Simulation summary

Formula	Symmetry	System	Method	Remark	Result
TaWTe4	Pmn21	-	r²SCAN+rVV10	-	volume per atom 26 Å3/atom
Cs4NiPtAs4	C2/m	-	DFT (r2SCAN)	-	volume per atom 33 Å3/atom
MnVO3	P-1	double counting: following, kelvin: 600	PBEsol+DMFT at 600 K, paramagnetic	-	Eg (DMFT, paramagnetic) 0.6 eV; largest dynamically screened local magnetic moment along a single axis in the paramagnetic phase (DMFT) 4.8 μB; highest DMFT-calculated instantaneous local moment along the quantization axis 4.78 μB
Ba3NiTa2O9	P-3m1	-	constrained RPA (on PBEsol's bands without spin)	-	on-site Coulomb repulsion U in the frontier d bands from constrained RPA 3.3 eV; cRPA Hund's coupling J for the frontier d bands 0.54 eV; frontier d-band interaction-to-bandwidth ratio U/W (cRPA) 10.23; energy needed to transfer an electron from one ion to another, normalized by its orbitals' broadening from hopping 12.55
Ac2Pt2Sn	#127	-	DFT-PBE	-	D_calc 11.75 g/cm³; energy relative to competing phases 19 meV/atom; crystal binding energy relative to isolated atoms 5.35 eV/atom; DOS at EF 0.47 per eV per atom
RbKPb2S3	P-1	-	r²SCAN+rVV10	-	net spin moment 0.0 μB/atom
NbNiAs2	#62	-	DFT (r2SCAN)	-	D_calc 7.70 g/cm³; energy relative to competing phases 164 meV/atom; crystal binding energy relative to isolated atoms 4.59 eV/atom; DOS at EF 0.39 per eV per atom
ordered Rb0.5Li0.5FeO2	#190	-	DFT (r2SCAN)	-	D_calc 3.56 g/cm³; energy relative to competing phases 12 meV/atom; crystal binding energy relative to isolated atoms 4.72 eV/atom
Mn4FeSb4	#187	-	DFT (r2SCAN)	the magnetic order is undecided	net spin moment 1.9 μB/atom
thallium(III) fluoride	#62	-	PET-OMAD	-	thermal pressure coefficient at 300 K from a machine-learning potential 4.33 MPa/K
Ni3Al6Si	R-3m	no spin	DFT (r2SCAN)	-	volume per atom 14 Å3/atom
Y3Si2C2	#65	-	DFT-PBE	-	heat of formation -0.5 eV/atom
MgNi3N	Pm-3m	-	DFT (r2SCAN)	-	heat of formation -0.2 eV/atom
Ca8PdSnO12	R-3	-	DFT (r2SCAN)	-	heat of formation -2.7 eV/atom
KVMoF6	#131	-	r²SCAN+U	-	volume per atom 16 Å3/atom
LiLuSn	F-43m	-	DFT (r2SCAN)	-	D_calc 6.12 g/cm³; energy relative to competing phases 193 meV/atom; crystal binding energy relative to isolated atoms 3.53 eV/atom